According to r²SCAN, a Ga atom (bonded to 4 O at 1.80 to 1.90 Å) in amorphous oxide with a metal composition of In:Ga:Zn = 3:2:1 (non-defective cell, melt-quench realization 7) (remark: such values missed their lab check; a learned potential made the glass) has a ⁷¹Ga NMR quadrupolar coupling parameter C_Q of 18.7 MHz and a ηQ of 0.03.
At the PBEsol level, the band of the rock of CH3 bonded to O (mixed with the bend of OH bonded to Si; 7 modes per cell) at the reacting site before the step O-H* + O-Hf(OMe)3* → (O)2Hf(OMe)2* + MeOH (earlier: Hf(OMe)4 monomer binds at O-H and loses OMe as MeOH) on amorphous SiO2 with 4.1 OH per nm² (1.5 nm² cell) (remark: such values missed their lab check in r2SCAN+rVV10; one small patch, and a learned potential made the glass) shows an intensity-weighted ⟨ν̃_harm⟩ of 1149 cm⁻¹.
At the LAK on r²SCAN geometries level, heavily doped BAs (F-43m) with 1.56% substitution of As by Ge ([Ge] = 5.7×10²⁰ cm⁻³) (periodic neutral impurities, r2SCAN lattice of the undoped host, spin-orbit coupling neglected) (remark: the same calculation in HSE06 missed its lab check) shows a m_opt (pristine host, rigid-band model, equal hole density) of 0.338 m₀ and an unscreened plasma energy of the undoped host in the rigid-band approximation at the same hole concentration of 1.53 eV.
At the r²SCAN level, an O atom (bonded to 2 Ga and 1 Zn; 2.61 Å from the defect) at an O vacancy holding one H (charge +1; as H on metal; the missing O was bonded to 1 Ga and 3 Zn; nearest metals Zn at 2.0 Å, Zn at 2.0 Å, Ga at 2.1 Å, Zn at 2.1 Å and Ga at 3.2 Å) in Ga-Zn-O in the amorphous phase (Ga:Zn at. ratio 1:1) (remark: such values missed their lab check; a learned potential made the glass) shows a ¹⁷O quadrupolar coupling constant C_Q of 5.67 MHz and a ηQ of 0.22.
At the r²SCAN on HSE06 geometries level, Os on Hf's site in monoclinic HfO2 (space group P21/c) (charge -1, spin 1/2, about C1 symmetry, nucleus: O with 1 Os at 2.01 Å and 2 Hf at 2.01 to 2.12 Å, 2.01 Å from the atom with the most spin) (remark: in a test radical the isotropic part was over 25% off the all-electron value) shows a ¹⁷O Fermi contact term of -4.62 MHz and a ¹⁷O anisotropic HFCC A_aniso (A∥ = A_iso + 2A_aniso) of -5.93 MHz.
At the r²SCAN+rVV10//rev-vdW-DF2 level, HCHO/Ru(0001) precovered with dmbd at a density of 1.3 nm⁻² (1.59 nm² cell, dmbd: 2,3-dimethylbutadiene) (remark: the same calculation in rev-vdW-DF2 missed its lab check on clean surfaces) shows an adsorption energy E_ads (negative = bound) of -1.69 eV.
At the rev-vdW-DF2 level, Mo(N(CH3)2)4 adsorbed on Mo(321) precovered with 10.8 O per nm² (1.67 nm² surface supercell) (remark: this method missed its lab check on clean surfaces; the layer rearranges into a higher form than its reference, and a lower one may exist) shows an adsorption energy E_ads (negative = bound) of -3.23 eV.
At the r²SCAN level, the titanium–vacancy complex (Ti_Ga–V_O) in monoclinic Ga2O3 (mean bond lengths 2.00 Å to the 6 O neighbours of the Ga site and 2.01 Å to the 4 Ga neighbours of the O site, net magnetization 0 μB at charge +3 and 1 μB at charge +2) (remark: one charge is never the lowest (negative U); the pair isn't bound at some charges; from an extrapolated curve; such barriers missed their lab check, and real ones can be far lower) shows an electron capture barrier Eb (classical, CCD, initial charge state q = +3) of 0.00 eV and a Marcus-theory energy barrier to electron capture, initial charge +3 of 0.01 eV.